| Compound | Space group | System | Method | Remark | Substitution energy [eV] |
|---|---|---|---|---|---|
| hexagonal ordered Ta<sub>0.2</sub>Nb<sub>0.8</sub>N | P-6m2, no. 187 | carbon substituting for nitrogen (site 1 of 3), on 1 of 20 sublattice sites | PET-OMat-S (machine-learned potential) | - | 1.38 |
| rhombohedral ordered InP<sub>0.25</sub>As<sub>0.75</sub> | R3m, no. 160 | sulfur substituting for arsenic (site 1 of 3), on 1 of 12 sublattice sites | DFT (r2SCAN) | doubtful | 0.08 |
| rhombohedral AlB<sub>4</sub>N<sub>4</sub>P | R3m, no. 160 | zinc substituting for boron (site 4 of 4), on 1 of 16 sublattice sites | DFT-PBEsol | doubtful: it includes the strain energy of another functional's geometry | 3.28 |
| monoclinic SrSO<sub>3</sub> | P2<sub>1</sub>/m, no. 11 | boron substituting for sulfur, on 1 of 6 sublattice sites | DFT (r2SCAN) | doubtful: it includes the strain energy of another functional's geometry | -0.85 |